Simulation summary

NiFe3Ti8 (P422)
functional: HSEsol
mean density of states in a window of roughly ±0.4 eV centred on E_F: 0.599 states/eV per atom

PtTiHfSe6 (P3m1)
functional: rVV10
mean density of states in a window of roughly ±0.2 eV centred on E_F: 0.239 states/eV per atom
Hill shear modulus: 24.00 GPa
aggregate Young's modulus Y (VRH): 60.13 GPa
elastic constant C11: 117.7 GPa
elastic constant C12: 32.07 GPa
elastic constant C13: 18.61 GPa

Ga5Al3N7As (P3m1)
functional: GGA-PBEsol
mean density of states in a window of roughly ±0.4 eV centred on E_F: 0.125 states/eV per atom

Al4PAsSb2 (P-4m2)
functional: LDA
remark: without LO-TO splitting
highest Γ-point phonon frequency: 403 cm⁻¹